Computed values

When a bismuth-for-zirconium substitution in monoclinic ZrO2 (charge +1) is calculated with DFT-r2SCAN (remark: such values missed their lab check, which had only other elements), the initial-state Zr 3d core-level shift ΔEB with respect to the perfect crystal for the atom at 3.4 Å from the defect centre is 0.16 eV, the average initial-state Zr 3d core-level shift (CLS, binding-energy scale) from pristine bulk for 3 atoms in the shell 3.5 Å from the defect center, lower in value of the shell's 2 environments is 0.14 eV, the initial-state ΔEB(Zr 3d) w.r.t. perfect crystal (avg. of 2 atoms at r = 3.5 Å from defect center, higher-valued of 2 site types at this r) is 0.20 eV and the initial-state Zr 3d core-level shift ΔEB with respect to the perfect crystal for the atom at 3.6 Å from the defect centre is 0.13 eV.
When the complex formed by a hafnium vacancy and hydrogen in an interstitial position in ordered Hf0.5Zr0.5O2 [Pc] (polar orthorhombic phase, Hf and Zr in alternate (001) planes, charge -1) is calculated with DFT-r2SCAN (remark: such values missed their lab check, which had only other elements), the initial-state Zr 3d core-level shift ΔEB with respect to the perfect crystal for the atom at 3.0 Å from the defect centre is -0.29 eV, the initial-state Zr 3d core-level shift ΔEB with respect to the perfect crystal for the atom at 3.1 Å from the defect centre is -0.35 eV, the initial-state Zr 3d core-level shift ΔEB with respect to the perfect crystal for the atom at 3.2 Å from the defect centre is 0.01 eV, the initial-state Zr 3d core-level shift ΔEB with respect to the perfect crystal for the atom at 3.4 Å from the defect centre is -0.21 eV and the initial-state Zr 3d core-level shift ΔEB with respect to the perfect crystal for the atom at 4.0 Å from the defect centre is -0.34 eV.